formula & system & functional & remark & result \\
\hline
isolated system of one neutral xenon atom and one neutral cesium atom & most stable electronic state found, E = 0 for the dissociated atoms & scalar-relativistic PBE0 & not checked against measurements & V(r = 0.8 Å) 826.4 eV; V(r = 0.9 Å) 539.4 eV; V(r = 1 Å) 360.4 eV; V(r = 1.1 Å) 249.9 eV; V(r = 1.2 Å) 178.2 eV; V(r = 1.3 Å) 129.6 eV \\
an isolated pair of neutral Te atoms & lowest electronic state found, relative to the separate atoms & scalar-relativistic Hartree-Fock & not checked against measurements & V(r = 2.4 Å) -0.762 eV \\
isolated system of one neutral boron atom and one neutral rhenium atom & most stable electronic state found, E = 0 for the dissociated atoms & scalar-relativistic r2SCAN & not checked against measurements & V(r = 0.2 Å) 5997.0 eV; V(r = 0.25 Å) 3650.9 eV; V(r = 0.3 Å) 2383.5 eV; V(r = 0.35 Å) 1616.8 eV; V(r = 0.4 Å) 1123.6 eV; V(r = 0.45 Å) 799.5 eV \\
an isolated pair of neutral Rb and Nb atoms & lowest electronic state found, relative to the separate atoms & scalar-relativistic ωB97M-V & not checked against measurements & V(r = 0.7 Å) 748.4 eV; V(r = 0.8 Å) 473.7 eV; V(r = 0.9 Å) 307.3 eV; V(r = 1 Å) 201.5 eV; V(r = 1.1 Å) 134.1 eV; V(r = 1.2 Å) 89.55 eV \\
an isolated pair of neutral Sr and Pb atoms & lowest electronic state found, relative to the separate atoms & scalar-relativistic ωB97M-V & not checked against measurements; lacks spin-orbit coupling, which matters here & V(r = 1.1 Å) 187.8 eV; V(r = 1.2 Å) 126.6 eV; V(r = 1.3 Å) 86.91 eV; V(r = 1.4 Å) 60.32 eV; V(r = 1.5 Å) 42.17 eV; V(r = 1.6 Å) 29.60 eV \\
isolated Sn⁰–Sn⁰ atom pair & most stable electronic state found, E = 0 for the dissociated atoms & scalar-relativistic LDA & not checked against measurements & V(r = 0.35 Å) 9257.1 eV; V(r = 0.4 Å) 6439.3 eV; V(r = 0.45 Å) 4679.5 eV; V(r = 0.5 Å) 3479.3 eV; V(r = 0.6 Å) 1973.5 eV; V(r = 0.7 Å) 1143.4 eV \\
an isolated pair of neutral Rh and Re atoms & lowest electronic state found, relative to the separate atoms & scalar-relativistic r2SCAN & not checked against measurements; lacks spin-orbit coupling, which matters here & V(r = 1.8 Å) 0.064 eV; V(r = 2 Å) -2.400 eV; V(r = 2.2 Å) -2.903 eV \\
isolated system of one neutral silicon atom and one neutral nickel atom & most stable electronic state found, E = 0 for the dissociated atoms & scalar-relativistic LDA & not checked against measurements & V(r = 1.8 Å) -4.461 eV \\
isolated system of one neutral lithium atom and one neutral chromium atom & most stable electronic state found, E = 0 for the dissociated atoms & scalar-relativistic ωB97M-V & not checked against measurements & V(r = 0.07 Å) 9109.1 eV; V(r = 0.1 Å) 5382.8 eV; V(r = 0.125 Å) 3792.4 eV; V(r = 0.15 Å) 2810.1 eV; V(r = 0.2 Å) 1679.8 eV; V(r = 0.25 Å) 1064.2 eV \\
isolated system of one neutral fluorine atom and one neutral titanium atom & most stable electronic state found, E = 0 for the dissociated atoms & scalar-relativistic CCSD(T) & not checked against measurements & V(r = 0.9 Å) 47.14 eV; V(r = 1 Å) 27.69 eV; V(r = 1.1 Å) 15.03 eV; V(r = 1.2 Å) 6.583 eV; V(r = 1.3 Å) 1.116 eV; V(r = 1.4 Å) -2.224 eV \\
isolated system of one neutral germanium atom and one neutral rubidium atom & most stable electronic state found, E = 0 for the dissociated atoms & scalar-relativistic Hartree-Fock & not checked against measurements & V(r = 1.3 Å) 48.48 eV; V(r = 1.4 Å) 33.94 eV; V(r = 1.5 Å) 24.01 eV; V(r = 1.6 Å) 17.21 eV; V(r = 1.8 Å) 9.214 eV; V(r = 2 Å) 5.178 eV \\
an isolated pair of neutral N atoms & lowest electronic state found, relative to the separate atoms & scalar-relativistic r2SCAN & not checked against measurements & V(r = 0.05 Å) 10182.2 eV; V(r = 0.07 Å) 6524.9 eV; V(r = 0.1 Å) 3922.3 eV; V(r = 0.125 Å) 2768.8 eV; V(r = 0.15 Å) 2035.1 eV; V(r = 0.2 Å) 1193.3 eV \\
isolated system of one neutral zinc atom and one neutral bromine atom & most stable electronic state found, E = 0 for the dissociated atoms & scalar-relativistic LDA & not checked against measurements & V(r = 0.25 Å) 10636.1 eV; V(r = 0.3 Å) 6973.3 eV; V(r = 0.35 Å) 4607.3 eV; V(r = 0.4 Å) 3184.5 eV; V(r = 0.45 Å) 2286.3 eV; V(r = 0.5 Å) 1664.7 eV \\
an isolated pair of neutral Li and Nb atoms & lowest electronic state found, relative to the separate atoms & scalar-relativistic Hartree-Fock & not checked against measurements & V(r = 0.35 Å) 785.9 eV; V(r = 0.4 Å) 564.1 eV; V(r = 0.45 Å) 411.0 eV; V(r = 0.5 Å) 304.8 eV; V(r = 0.6 Å) 177.0 eV; V(r = 0.7 Å) 109.8 eV \\
isolated system of one neutral phosphorus atom and one neutral copper atom & most stable electronic state found, E = 0 for the dissociated atoms & scalar-relativistic MP2 & not checked against measurements & V(r = 1.8 Å) -1.395 eV; V(r = 2 Å) -2.046 eV \\
isolated system of one neutral sodium atom and one neutral tungsten atom & most stable electronic state found, E = 0 for the dissociated atoms & scalar-relativistic PBE0 & not checked against measurements & V(r = 0.25 Å) 7761.2 eV; V(r = 0.3 Å) 4950.8 eV; V(r = 0.35 Å) 3289.3 eV; V(r = 0.4 Å) 2278.4 eV; V(r = 0.45 Å) 1627.4 eV; V(r = 0.5 Å) 1183.1 eV \\
an isolated pair of neutral Li and Fe atoms & lowest electronic state found, relative to the separate atoms & scalar-relativistic ωB97M-V & not checked against measurements & V(r = 0.3 Å) 705.6 eV; V(r = 0.35 Å) 476.9 eV; V(r = 0.4 Å) 334.6 eV; V(r = 0.45 Å) 242.7 eV; V(r = 0.5 Å) 180.9 eV; V(r = 0.6 Å) 105.4 eV \\
isolated system of one neutral oxygen atom and one neutral rhenium atom & most stable electronic state found, E = 0 for the dissociated atoms & scalar-relativistic CCSD(T) & not checked against measurements & V(r = 0.6 Å) 477.4 eV; V(r = 0.7 Å) 261.9 eV \\
isolated system of one neutral cobalt atom and one neutral mercury atom & most stable electronic state found, E = 0 for the dissociated atoms & scalar-relativistic r2SCAN & not checked against measurements & V(r = 0.35 Å) 7681.9 eV; V(r = 0.4 Å) 5223.3 eV; V(r = 0.45 Å) 3680.1 eV; V(r = 0.5 Å) 2657.3 eV; V(r = 0.6 Å) 1418.5 eV; V(r = 0.7 Å) 780.9 eV \\
isolated system of one neutral lithium atom and one neutral nitrogen atom & most stable electronic state found, E = 0 for the dissociated atoms & scalar-relativistic ωB97M-V & not checked against measurements & V(r = 0.6 Å) 35.29 eV; V(r = 0.7 Å) 22.43 eV; V(r = 0.8 Å) 14.90 eV; V(r = 0.9 Å) 9.907 eV; V(r = 1 Å) 6.435 eV; V(r = 1.1 Å) 4.053 eV \\
an isolated pair of neutral Mg and S atoms & lowest electronic state found, relative to the separate atoms & scalar-relativistic LDA & not checked against measurements & V(r = 1.5 Å) 4.515 eV; V(r = 1.6 Å) 1.566 eV; V(r = 1.8 Å) -1.687 eV; V(r = 2 Å) -2.826 eV \\
isolated system of one neutral manganese atom and one neutral hafnium atom & most stable electronic state found, E = 0 for the dissociated atoms & scalar-relativistic PBE0 & not checked against measurements; lacks spin-orbit coupling, which matters here & V(r = 1.6 Å) 3.803 eV; V(r = 1.8 Å) 0.855 eV; V(r = 2 Å) -0.208 eV \\
isolated system of one neutral tungsten atom and one neutral bismuth atom & most stable electronic state found, E = 0 for the dissociated atoms & scalar-relativistic PBE0 & not checked against measurements; lacks spin-orbit coupling, which matters here & V(r = 2 Å) 2.840 eV; V(r = 2.2 Å) -0.762 eV; V(r = 2.4 Å) -2.029 eV \\
an isolated pair of neutral C and Fe atoms & lowest electronic state found, relative to the separate atoms & scalar-relativistic LDA & not checked against measurements & V(r = 0.1 Å) 11108.7 eV; V(r = 0.125 Å) 7743.3 eV; V(r = 0.15 Å) 5643.8 eV; V(r = 0.2 Å) 3232.5 eV; V(r = 0.25 Å) 1987.0 eV; V(r = 0.3 Å) 1297.5 eV \\
isolated system of one neutral niobium atom and one neutral iridium atom & most stable electronic state found, E = 0 for the dissociated atoms & scalar-relativistic CCSD(T) & not checked against measurements & V(r = 0.45 Å) 5078.6 eV; V(r = 0.5 Å) 3586.7 eV; V(r = 0.6 Å) 1922.2 eV; V(r = 0.7 Å) 1106.5 eV; V(r = 0.8 Å) 651.5 eV; V(r = 0.9 Å) 385.1 eV \\
isolated system of one neutral chromium atom and one neutral antimony atom & most stable electronic state found, E = 0 for the dissociated atoms & scalar-relativistic ωB97M-V & not checked against measurements & V(r = 0.7 Å) 620.1 eV; V(r = 0.8 Å) 385.2 eV; V(r = 0.9 Å) 251.5 eV; V(r = 1 Å) 167.0 eV; V(r = 1.1 Å) 110.7 eV; V(r = 1.2 Å) 72.93 eV \\
isolated system of one neutral beryllium atom and one neutral lutetium atom & most stable electronic state found, E = 0 for the dissociated atoms & scalar-relativistic ωB97M-V & not checked against measurements & V(r = 1.6 Å) 5.075 eV; V(r = 1.8 Å) 2.671 eV; V(r = 2 Å) 1.229 eV; V(r = 2.2 Å) 0.454 eV; V(r = 2.4 Å) -0.172 eV \\
an isolated pair of neutral Ne and Rh atoms & lowest electronic state found, relative to the separate atoms & scalar-relativistic PBE0 & not checked against measurements & V(r = 1.8 Å) 2.096 eV; V(r = 2 Å) 1.070 eV; V(r = 2.2 Å) 0.516 eV; V(r = 2.4 Å) 0.262 eV; V(r = 2.6 Å) 0.138 eV; V(r = 2.8 Å) 0.072 eV \\
isolated system of one neutral sulfur atom and one neutral gallium atom & most stable electronic state found, E = 0 for the dissociated atoms & scalar-relativistic Hartree-Fock & not checked against measurements & V(r = 0.5 Å) 975.8 eV; V(r = 0.6 Å) 543.4 eV; V(r = 0.7 Å) 304.3 eV; V(r = 0.8 Å) 180.3 eV; V(r = 0.9 Å) 112.9 eV; V(r = 1 Å) 73.40 eV \\
isolated system of one neutral silicon atom and one neutral zirconium atom & most stable electronic state found, E = 0 for the dissociated atoms & scalar-relativistic LDA & not checked against measurements & V(r = 1.1 Å) 68.45 eV; V(r = 1.2 Å) 43.51 eV; V(r = 1.3 Å) 27.04 eV; V(r = 1.4 Å) 16.35 eV; V(r = 1.5 Å) 9.305 eV; V(r = 1.6 Å) 4.734 eV \\
isolated system of one neutral yttrium atom and one neutral zirconium atom & most stable electronic state found, E = 0 for the dissociated atoms & scalar-relativistic ωB97M-V & not checked against measurements & V(r = 0.3 Å) 9658.2 eV; V(r = 0.35 Å) 6461.8 eV; V(r = 0.4 Å) 4556.8 eV; V(r = 0.45 Å) 3298.8 eV; V(r = 0.5 Å) 2354.1 eV; V(r = 0.6 Å) 1289.0 eV \\
isolated system of one neutral krypton atom and one neutral barium atom & most stable electronic state found, E = 0 for the dissociated atoms & scalar-relativistic r2SCAN & not checked against measurements & V(r = 0.8 Å) 600.4 eV; V(r = 0.9 Å) 386.2 eV; V(r = 1 Å) 260.9 eV; V(r = 1.1 Å) 182.1 eV; V(r = 1.2 Å) 129.0 eV; V(r = 1.3 Å) 92.15 eV \\